Simulation summary

According to PBE+D3(BJ), an ultrathin sheet of CuSnO2 (copper tin oxide) (space group P4mm, tetragonal) (thickness of 3 layers) has an average nearest-neighbor distance of 2.025 Å, a separation of the outermost nuclei along the surface normal of 10.21 Å and an average interlayer distance d of 4.329 Å.
At the PBE+D3(BJ) level, an ultrathin sheet of Zn2GeP2Cl2 (space group C2, monoclinic) (thickness of 2 layers) shows an average nearest-neighbor distance of 2.288 Å, a separation of the outermost nuclei along the surface normal of 8.489 Å and an average interlayer distance d of 5.406 Å.